Task: estimate the vdW-DF-C09 result for rock-salt CdS [Fm-3m] (+3% uniaxial strain along [001]).
Answer: lowest zone-center optical phonon frequency (negative if imaginary) 78.44 1/cm

Task: estimate the PET-MAD-S 1.6 (machine-learned potential) result for Cu3PtTa2 [R-3m].
Answer: lowest zone-center optical phonon frequency (negative if imaginary) 86.03 1/cm

Task: estimate the r²SCAN result for Cd2BeSeTe2 [Imm2].
Answer: lowest zone-center optical phonon frequency (negative if imaginary) 33.62 1/cm, orientation-averaged phonon thermal conductivity at 300 K 3.195 W/m-K and average lattice thermal conductivity of the isotopically pure crystal at 300 K 3.243 W/m-K

Task: estimate the GGA-PBEsol result for Nb2GaC MAX phase [P63/mmc] (+2.4% biaxial strain in the (10-10) plane).
Answer: lowest zone-center optical phonon frequency (negative if imaginary) 75.79 1/cm